Q: What does PBEsol on HSE06 geometries give for Co on La's site in hexagonal La2O3 (space group P-3m1) (charge -2, spin 1, about C1 symmetry, nucleus: La with 7 O at 2.33 to 2.99 Å, 3.43 Å from the atom with the most spin, mean of 2 alike) (remark: hardly checked against measurements for such a metal; the isotropic part lacks core polarization)?
A: The ¹³⁹La Fermi contact hyperfine coupling is -1.89 MHz and the lanthanum-139 axial hyperfine parameter b (with A∥ = a + 2b) is -0.34 MHz.

Q: What does DD-PBE0 give for oxygen vacancy in amorphous In–Al–Zn–O (In:Al:Zn = 3:1:2) (Fermi energy at E$_C$, chemical potential set by ½O$_2$) (remark: a learned potential made the glass; not checked against measurements; some of its traps are shallow in r2SCAN, and may ionise in a larger cell)?
A: The standard deviation of the formation energy over sites, charge state 0 is 0.83 eV.

Task: estimate the r2SCAN with HSE06 band edges result for a Mn$_{i}$ center in ordered Ga$_{0.125}$Al$_{0.875}$N (space group Cm, monoclinic) (ordered phase of the alloy) (remark: a lower state may be missing; such peaks were too low in GaN).
Answer: PL band maximum ħω_max for radiative capture of a CBM electron in charge state +2 2.16 eV

Q: What does HSE06 hybrid DFT give for a regular As-As bond with added H near the interface of Al2O3 on As-terminated GaAs(001) (1.0 Å into the GaAs from interface 1, the upper As-terminated (001) face of GaAs against Al2O3) (remark: one site in one model)?
A: The integrated spin density in charge state 0 is 1 μ_B, the shortest bond length of the H atom, to As, charge state 0 is 1.556 Å, the net atomic charge on the H atom from IAO population analysis, charge state 0 is -0.02 e and the maximum Hirshfeld spin moment on a single atom (As), charge state 0 is 0.56 μ_B.

Q: What does r2SCAN+rVV10 give for P42/nmc tetragonal HfO$_2$, In on 6.25% of cation sites, compensating O vacancies on 1.56% of O sites (on a (111) polar-phase template at -2% epitaxial strain, in its own energetically favored orientation, one Hf$_{30}$In$_2$O$_{63}$ quasirandom configuration) (remark: this method missed its lab check; the tetragonal cell is distorted, and is tetragonal only on average)?
A: The relative energy with respect to the ferroelectric Pca2_1 film is 17.1 meV per formula unit.

Q: What does r2SCAN on r2SCAN+rVV10 geometries give for an F atom (in a molecule with no bond to the surface; bonded to Cl; accepting an H bond from O; one of 2 alike) of intact adsorbed ClF3 on amorphous InGaZnO$_4$ with 6.9 OH groups/nm² (adsorbate coverage of 0.86 per nm²) (remark: one small patch, and a learned potential made the glass; the surface is metastable, as it has a lower form; at best metastable, as a reacted form is lower; less sure, as electrons probably drifted into a level that the hole pulls down; a charge-transfer final state, so the main line may lie higher)?
A: The final-state partial charge on F from Bader analysis, including the charge of the core hole is 0.07 e and the screening electrons gained by the adsorbate with the core hole (Bader count, which overstates charge transfer) is 0.43.

Q: What does DD-r2SCAN give for an As$_{O}$ center in c-In$_2$O$_3$ (total magnetic moment 0 μB for q = +3 and 1 μB for q = +2, metastable configuration at q = +3) (remark: it has rearranged away from the named sites; a lower electronic state was found; one charge is never the lowest (negative U); one vibration describes it poorly; the host also self-traps holes; such barriers missed their lab check, and real ones can be far lower)?
A: The height of the crossing point above the initial-state minimum in the configuration coordinate diagram, hole capture at q = +2 is 0.02 eV.

Task: estimate the G0W0@ωB97X-D3(BJ)//ωB97X-D3(BJ) result for gaseous Cu(nacnac)(N2) (name: (N,N'-dimethyl-2,4-pentanediiminato)(dinitrogen)copper) (remark: not checked against measurements).
Answer: E$_B$ of occupied level 13 (numbered from the HOMO, degenerate levels grouped) 13.6 eV, E$_B$ of occupied level 14 (numbered from the HOMO, degenerate levels grouped) 13.7 eV, E$_B$ of occupied level 15 (numbered from the HOMO, degenerate levels grouped) 14.2 eV, E$_B$ of occupied level 16 (numbered from the HOMO, degenerate levels grouped) 14.4 eV, E$_B$ of occupied level 17 (numbered from the HOMO, degenerate levels grouped) 15.0 eV and E$_B$ of occupied level 18 (numbered from the HOMO, degenerate levels grouped) 15.5 eV